Calculated properties

| crystal | space group | method | K0 [GPa] | observed |
|---|---|---|---|---|
| AlCu3Ti2 | P63/mmc | EAM (force field) | 106 | - |
| NiCo4V4 | I4/mmm | PET-OMat-S (machine-learned potential) | 211 | - |
| Al3InP3Sb | R3m | PET-OMAD-S (machine-learned potential) | 68 | - |
| BiSn5Se6 | C2/m | PET-OMat-S (machine-learned potential) | 46 | - |
| SrLi2PH | Cmcm | r²SCAN | 43 | - |
| Sn3Hf2S9Se | Cm | PET-MAD-S 1.6+D3(BJ) (machine-learned potential) | 36 | - |
| Sn4AgAuNi2 | C2/m | PET-OMat-S (machine-learned potential) | 82 | - |
| Sn3Co2RuSc3 | P-62m | PET-OMat-S (machine-learned potential) | 114 | - |
| Ga4Sc3Ge2 | P-62m | PET-MAD-S 1.6 (machine-learned potential) | 80 | - |
| AgCuMgI4 | I-4 | GGA-PBEsol | 17 | - |
| Ag2Li4NaKI8 | Cm | HSE | 15 | - |
| rock-salt mercuric telluride | - | PET-MAD-S 1.6 (machine-learned potential) | 52 | HgTe (zincblende, F-43m): bulk modulus = 43 GPa |
| NiScLaS3 | P21/m | PET-OMat-S (machine-learned potential) | 80 | - |
| Y2LuScO6 | P-6m2 | GGA-PBEsol | 156 | - |
| YZr2Ga | Cmcm | GGA-PBEsol | 80 | - |
| AlMo | P4/nmm | SevenNet-l3i5 (machine-learned potential) | 159 | - |